Crystal; Symmetry; Case; experiment; Method; Remark; Result
CsNaPbF6; P312; neutral F vacancy, 27-atom cell; -; HSE; -; "calculated widest gap near the Fermi level 2.492 eV; calculated gap between filled and empty levels 1.689 eV; net spin moment of the cell 1 μB; largest spin moment on one atom 0.185 μB"
KZnB3O6; P-1; -; -; HSE; -; "calculated widest gap near the Fermi level 6.264 eV; calculated gap between filled and empty levels 6.264 eV"
AgCuZnSiTe4; I-4; -; -; GW (G0W0@r2SCAN); -; "calculated widest gap near the Fermi level 0.722 eV; calculated gap between filled and empty levels 0.722 eV"
NaGaTe2; I-42d; Bi substituting for Te, 1 in 16; -; r²SCAN; -; "calculated widest gap near the Fermi level 0.944 eV; calculated gap between filled and empty levels 0.653 eV"
NaAg3ZrSe4; P-43m; neutral Se-on-Ag antisite, 36-atom cell; -; HSE; -; "calculated widest gap near the Fermi level 1.537 eV; calculated gap between filled and empty levels 0.594 eV; net spin moment of the cell 1 μB; largest spin moment on one atom 0.272 μB"
CaZn3F8; Cm; neutral missing F atom (V(F)) (site 4 of 8), 36-atom supercell; -; DFT-LDA; -; "calculated widest gap near the Fermi level 3.220 eV; calculated gap between filled and empty levels 0.000 eV"
SrWO4; C2/c; Lu substituting for Sr, 1 in 4; -; DFT-LDA; doubtful: the moment doesn't fit the electron count, so bands are partly filled on this k-mesh; "calculated widest gap near the Fermi level 3.708 eV; calculated gap between filled and empty levels 0.000 eV"
rhombohedral Al4C3; R-3m; V substituting for Al (4-fold site), 1 in 36; undoped Al4C3 (R-3m): band gap 2.0 eV (approximate value); GGA-PBEsol; doubtful: the moment doesn't fit the electron count, so bands are partly filled on this k-mesh; "calculated widest gap near the Fermi level 1.260 eV; calculated gap between filled and empty levels 0.000 eV"